Computed values

At the r²SCAN+D4 level, a (110)-oriented surface of La5Cu4Zn (space group P4/mmm, no. 123) (d_slab = 7.6 Å) shows a WF of 2.92 eV.

According to DFT-HSE06, a (001) surface slab of Sc5Si2Te2 (roughly 11 angstroms thick, using the ordered phase's crystallographic axes, outermost scandium atoms replaced by gallium) has a WF of 4.05 eV.

At the r²SCAN+rVV10 level, a (100)-oriented surface of Fr2AgAuCl6 (space group I4/mmm, no. 139) (d_slab = 10.9 Å) (remark: doubtful: it includes the strain energy of another functional's geometry) shows a surface energy σ of 0.23 J m-2.

According to DFT-PBEsol, SrCa3Ir2Au2In8 (space group Cm) has an E_f of -0.51 eV/atom.

According to HSE03, a (110)-oriented surface of Nb5Cr4Fe (space group P4/mmm, no. 123) (d_slab = 8.6 Å) has a WF of 4.42 eV.

At the DFT-r2SCAN level, a (101)-oriented surface of CuSO4 (space group P-42c, no. 112) (d_slab = 11.8 Å) shows a WF of 7.89 eV.

According to BEEF-vdW, PdNiCu4 (space group P4/mmm, no. 123) has a density of states within about 0.2 eV of the Fermi energy of 0.450 states/eV per atom.

According to DFT-HSE06, the (11-20) surface of BaAlSnH (space group P3m1) (4.6 Å film) has an ionization energy of 3.81 eV.

According to DFT-PBEsol, Sr2AgAu5Ga8 (space group I4mm) has an E_f of -0.42 eV/atom.

According to SevenNet-0 (machine-learned potential), N substituting for C in Nb4ZnAlC2 (space group P-6m2) (1 in 8) has a substitutional energy of -0.99 eV.

At the PET-MAD-S 1.6 (machine-learned potential) level, neutral antisite copper on the magnesium sublattice in Mg3Y3Au2Cu (space group P31m, no. 157) (pure-element reservoirs, 27-atom supercell) shows a formation energy of 0.44 eV.

According to DFT-r2SCAN, lithium on the silver site (site 2 of 2) in Co2AgCu2 (space group P3m1, no. 156) (dopant: Li, 25%) has a density of states within about 0.4 eV of the Fermi energy of 0.547 states/eV per atom, a DOS spin polarization near E_F of -48.91 %, a M_tot per cell of 14.32 μ_B and a largest local spin magnetic moment μ_spin of 1.931 μ_B.